One He atom in Y$_2$Si$_2$O$_7$ in the amorphous state was studied in rev-vdW-DF2 on r2SCAN+rVV10 geometries (remark: not checked against measurements; a learned potential made the glass), where its median of E$_{TS}$ − E$_{gas}$ for permeation over 5 cells (TS: highest point of the easiest path through the glass, gas: free-gas reference state) equals 1.32 eV and its median percolation barrier for diffusion through 5 glass cells, each measured from its deepest site equals 1.25 eV.
Within HSE06 ΔSCF on r2SCAN+rVV10 geometries, a surface Hf atom (bonded to 6 O, and to Cl of the adsorbate; 1.0 Å below the adsorbate-free surface's top heavy atom) beside reacted Si2Cl6 (split into Cl4Si2 (on O) and 2 × Cl (on Hf)) on bare (001) surface of monoclinic HfO$_2$ (surface coverage 0.95 nm⁻²) (remark: its lab check passed, but had no case like this; the surface is metastable, as it has a lower form; other products may be lower; less sure for a transition metal in a compound) is found to have a ΔBE(Hf 4f7/2) vs. the substrate peak of 0.14 eV.
An In atom (bonded to 5 O; 3.38 Å from the defect) at an O vacancy holding one H (charge -1; as H on metal; the missing O was bonded to 2 In and 1 Ga; nearest metals Ga at 1.6 Å, In at 1.6 Å, In at 2.8 Å, Ga at 3.2 Å and Zn at 3.5 Å) in amorphous In-Ga-Zn oxide (In:Ga:Zn = 2:1:2) was studied in LAK on r2SCAN geometries (remark: such values missed their lab check, which had only other elements; a learned potential made the glass; it may ionize in a larger cell; metals trap two of the electrons, and in HSE06 such forms are almost never as stable as charge +1), where its QCC C_Q for In-115 equals -258 MHz.
gaseous RuH(iPr-amd)(CO)2⁺ (doublet, cation of: dicarbonyl(N,N'-diisopropylacetamidinato)hydridoruthenium) was studied in ωB97X-D3(BJ), where its widest C–Ru–H angle equals 86 deg, its smallest angle between Ru–C and Ru–N bonds at the same Ru atom equals 104 deg, its widest C–Ru–N angle equals 167 deg, its smallest angle between Ru–H and Ru–N bonds at the same Ru atom equals 92 deg, its widest H–Ru–N angle equals 93 deg and its angle between two Ru–N bonds equals 61 deg.